{"compound": "six-coordinate site of α-AlF3(01-12)", "system": "ligand transfer F* + AlCl(CH3)2 → CH3* + AlFCl(CH3), which hands CH3 to a top Al atom (originally bonded to 6 F; already with 1 CH3 in place of as many F), surface unit cell of 1.92 nm²", "method": "rev-vdW-DF2//r2SCAN+rVV10", "remark": "not checked against measurements", "E_ads before reaction (negative = bound) [eV]": -1.87, "E(adsorbed products) − E(separated reactants) [eV]": -0.30, "reaction energy with the surface in its lowest-energy configuration found, separated reactants to separated products [eV]": 1.00}
{"compound": "interstitial O near the interface of Al2O3 on cation-terminated In0.5Ga0.5As(001)", "system": "3.0 Å into the In0.5Ga0.5As from interface 2, the lower cation-terminated (001) face of In0.5Ga0.5As against Al2O3, bonded to 1 As + 1 Ga at charge 0, bonded to 2 Al + 1 Ga at charge -2, Fermi level at the VBM of In0.5Ga0.5As, against O2 molecules", "method": "HISS", "remark": "one site in one model; not checked against measurements", "defect formation energy E_f for q = 0 [eV]": -1.48}
{"compound": "moly disulfide (MoS2)", "system": "recoiling Mo atom, 2H structure, 6-fold S coordination, 150 atoms per simulation cell, 0 K, r2SCAN+rVV10 lattice, initial velocity ≈3° from [0001] and 48° from one of the atom's outgoing bond vectors, along a line missing the S 4.7 Å ahead by 0.2 Å", "method": "r2SCAN molecular dynamics", "peak kinetic energy of the most energetic secondary recoil for a primary recoil of 6.91 eV [eV]": 0.8, "peak kinetic energy of the most energetic secondary recoil for a primary recoil of 11.9 eV [eV]": 1.4, "peak kinetic energy of the most energetic secondary recoil for a primary recoil of 14.3 eV [eV]": 2.6, "peak kinetic energy of the most energetic secondary recoil for a primary recoil of 15.7 eV [eV]": 1.9, "peak kinetic energy of the most energetic secondary recoil for a primary recoil of 17.2 eV [eV]": 2.7}
{"compound": "m-hafnium(IV) oxide", "system": "Cu-Sn pair (Cu_{i}–Sn_{Hf}), defect charge of -1", "method": "r2SCAN meta-GGA", "Bader charge of one O atom 3.3 Å from the defect center [e]": -1.35, "Bader charge of one Hf atom 3.4 Å from the defect center [e]": 2.62, "Bader charge of one O atom 3.5 Å from the defect center [e]": -1.37, "Bader charge of one Hf atom 3.7 Å from the defect center [e]": 2.62, "Bader charge of one Hf atom 3.8 Å from the defect center [e]": 2.63, "Bader charge of one O atom 4.2 Å from the defect center [e]": -1.29}
{"compound": "low-cristobalite SiO2(101) (single-silanol coverage: 4.9 nm⁻²)", "system": "band of the Si-O stretch of OH bonded to Si (mixed with the symmetric N-C stretch of CH3 bonded to N; the higher in wavenumber of 2 such; 2 modes per cell) at the reacting site after the step O-H* + Mo(NMe2)4 → O-Mo(NMe2)3* + HNMe2, 1.6 nm² supercell", "method": "GGA-PBEsol", "remark": "the product may have lower forms", "average length of the stretching bonds [Å]": 1.624}
{"compound": "reaction Ir(EtCp)(chd)* → Ir(cyclo[CH2CHCHCHCHCH])(EtCp)* + H* on Ir(111) precovered with 1.2 (EtCp) per nm²", "system": "1.61 nm² cell, chd: 1,3-cyclohexadiene", "method": "optB88-vdW//rev-vdW-DF2", "remark": "the same calculation in rev-vdW-DF2 missed its lab check on clean surfaces' barriers; any barrier to entering the layer is left out", "E_TS − E(gas-phase reactant) [eV]": -0.52}
{"compound": "Sc replacing Al near the interface of an amorphous Al2O3 layer on amorphous InGaZnO4", "system": "0.5 Å into the amorphous Al2O3 from interface 2, at a site bonded to 4 O, Fermi level at the VBM of amorphous InGaZnO4, against hcp Sc and fcc Al", "method": "HSE06 hybrid DFT", "remark": "one site in one model; a hybrid's energy for a metal is a doubtful reference; not checked against measurements", "defect formation energy E_f for q = 0 [eV]": -0.41}
{"compound": "indium monophosphide (InP)", "space_group": "P6_3mc", "system": "wurtzite phase, under uniaxial tensile stress in the [2-1-10] direction", "method": "r2SCAN meta-GGA", "true stress at 1% elongation [GPa]": 0.91, "true stress at 2.5% elongation [GPa]": 2.20, "true stress at 5% elongation [GPa]": 4.17, "true stress at 7.5% elongation [GPa]": 5.89, "true stress at 10% elongation [GPa]": 7.35, "true stress at 12.5% elongation [GPa]": 8.55}
{"compound": "Si2H6 adsorbed on Si-terminated CoSi2(111) with 2.7 Cp groups per nm² adsorbed beforehand", "system": "1.49 nm² surface supercell", "method": "RPBE//rev-vdW-DF2", "remark": "the same calculation in rev-vdW-DF2 missed its lab check on clean surfaces; the search may have missed a lower arrangement of the layer", "adsorption energy ΔE_ads (exothermic negative) [eV]": 0.25}
{"compound": "the gas-phase ligand exchange Al(C2H5)3 + SiCl(CH3)3 → Al(C2H5)2Cl + Si(CH2CH3)(CH3)3", "method": "ωB97M-V//ωB97X-D3(BJ)", "remark": "not checked against measurements", "activation enthalpy at 298 K relative to the separated reactants on the singlet surface [kJ mol⁻¹]": 77.8}
{"compound": "clean Al(100) surface after uptake of 12.6 Br atoms/nm²", "system": "surface unit cell of 1.27 nm²", "method": "RPBE//r2SCAN+rVV10", "remark": "a rebuilt layer, which a real surface needn't reach; r2SCAN+rVV10 missed its lab check on level shifts", "vacuum level relative to the Fermi level [eV]": 5.26, "shift in work function (ΔΦ) caused by the surface modification [eV]": 1.02}
{"compound": "non-crystalline In-Ga oxide of metal composition In:Ga = 1:1", "system": "In atom (bonded to 5 O; 2.65 Å from the defect) at interstitial H (charge +1; as a hydroxyl; nearest metals Ga at 2.5 Å, In at 2.6 Å, In at 2.9 Å, Ga at 3.1 Å and Ga at 3.2 Å)", "method": "r2SCAN meta-GGA", "remark": "not checked against measurements; a learned potential made the glass; without the cell's charged background, about 0.2 eV higher per unit of positive charge; with the core hole its sign may differ", "In 1s binding energy shift in the initial-state approximation, relative to the In mean in the pristine film [eV]": 0.16, "defect-induced initial-state shift in the In 1s binding energy of the same atom [eV]": 0.22}